First-principles data

NaHSeO4(001) surface (P21/c, No. 14), Na termination above O, from the bulk band edges by HSE06 → electron affinity 2.12 eV
BaPr2MnS5 (I4/mcm), (101) surface, ending in half a plane of S over S and Pr by r2SCAN → surface energy 0.75 J/m²
CaZnOS (P63mc, No. 186), La atom occupying a Ca lattice site (La_Ca) by DD-RSH-CAM → transition level above valence band (+1/-1) 4.81 eV, transition level below conduction band (+1/-1) 0.16 eV
nickel germanide Ni2Ge (Pnma, No. 62), (001)-oriented surface, Ni termination above Ge by r2SCAN → outer atoms move out from slab middle (Ni) -0.19 Å
indium aluminum nitride InAl3N4 (Cm, No. 8), N antisite on the In site (N_In) by r2SCAN with HSE06 band edges → zero phonon line (electron capture at charge +1) 1.85 eV, relaxation energy (electron capture at charge +1) 1.09 eV, mean phonon energy (electron capture at charge +1) 50 meV, lower bound on the Huang Rhys factor (electron capture at charge +1) 21.7, classical barrier to nonradiative capture (electron capture at charge +1) 0.13 eV, emission peak if radiative (electron capture at charge +1) 0.76 eV
Ca2PdPtZn (Imm2), (110) surface, ending in Zn over Ca by r2SCAN → work function 3.30 eV
AlWO4 (C2/m), interstitial H by r2SCAN with HSE06 band edges (remark: further charges may be stable) → zero phonon line (hole capture at charge 0) 1.59 eV, relaxation energy (hole capture at charge 0) 0.71 eV, mean phonon energy (hole capture at charge 0) 87 meV, lower bound on the Huang Rhys factor (hole capture at charge 0) 8.2, classical barrier to nonradiative capture (hole capture at charge 0) 0.27 eV, emission peak if radiative (hole capture at charge 0) 0.87 eV
scandium bismuth antimonide Sc4BiSb3 (I4/mmm, No. 139), neutral Bi vacancy (V_Bi), Bi-rich chemical potentials by r2SCAN+rVV10 → unrelaxed formation energy 2.94 eV, change of net moment 0.0 μB